| crystal | system | theory | remark | occupied defect Kohn–Sham eigenvalue relative to the CBM, charge 0 [eV] |
|---|---|---|---|---|
| vacant O site in amorphous In–Si–Zn oxide (In:Si:Zn = 3:1:2) | mean over 3 sites with 2 In + 2 Zn around the O site | HSE06 | a learned potential made the glass; probably too shallow; leaves out levels buried in the valence band; some of its traps are shallow in r2SCAN, and may ionise in a larger cell | -1.00 |